Calculated properties

| crystal | symmetry | case | experiment | theory | remark | result |
|---|---|---|---|---|---|---|
| ScAg2O4 | I41/a | - | - | SevenNet-l3i5 (machine-learned potential) | - | volume 12.1 Å³ per atom |
| Pd2AlGe | P21/c | in the Pd2AlSn lattice | - | r2SCAN | - | density of states within about 0.4 eV of the Fermi level 0.304 states/eV per atom |
| CSe2 | P42/mnm | 0.5 GPa | - | HSE06+D3 | - | theoretical smallest direct gap 2.978 eV |
| Mg4Mo3WN8 | Imm2 | -3% biaxial strain in the (001) plane | - | r2SCAN | - | lattice constant a 2.825 Å; lattice constant b 20.43 Å; lattice constant c 5.117 Å; density 7.660 g/cm³; mean distance to the nearest neighbour 2.086 Å; shortest distance from N to its first shell of neighbours 2.082 Å |
| Ni3PdPt4Pb4 | I4mm | - | - | PET-OMat-S (machine-learned potential) | without LO-TO splitting | highest zone-center phonon frequency 185 cm⁻¹ |
| Ba2BiBr | R-3m | ε_biax = -3% in the (0001) plane | - | HSE06 | - | volume 42.6 Å³ per atom |
| In7Te | Fm-3m | uniaxial strain ∥ [111]: +1.6%, transverse dimensions constant | - | r2SCAN+SOC | doubtful: the k-mesh, or the interpolation on it, may be too coarse | density of states within about 0.2 eV of the Fermi level 0.359 states/eV per atom |
| Be3HgSe4 | P-43m | - | - | r2SCAN | - | bulk modulus 71 GPa |
| C4H12Br4FeAs | F-43m | 2 GPa | - | r2SCAN+rVV10 | - | hole mass (harmonic mean over directions) 0.864 m_e; largest spin moment on one atom 3.829 μB |
| gamma-Si3N4 | Fd-3m | -1.6% uniaxial strain along [110] | unstrained Si3N4 (amorphous): refractive index 2.05 (infrared) | HSE06+BSE | - | refractive index at 589 nm with excitons 2.258 |
| AlAgF6 | R-3 | uniaxially strained by -1% along [0001] | - | r2SCAN | - | lattice constant a 4.922 Å; lattice constant c 13.40 Å; density 4.410 g/cm³; mean distance to the nearest neighbour 1.841 Å; shortest distance from F to its first shell of neighbours 1.806 Å; longest distance from F to its first shell of neighbours 1.806 Å |
| ScSb3Se4Te2 | Cm | uniaxially strained by -3% along [010] | - | rev-vdW-DF2 | - | hole mass (harmonic mean over directions) 0.360 m_e; energy relative to the unstrained cell 5.475 meV/atom; uniaxial stress, positive in tension -2.049 GPa |